Calculated properties

r2SCAN meta-GGA run on TaMnAu6 [C2/m] finished: average Ta-site bond length (12 nearest neighbors) = 2.887 Å
r2SCAN meta-GGA run on monoclinic Ta₂RhNi₈ [No. 12] finished: average Ta-site bond length (12 nearest neighbors) = 2.586 Å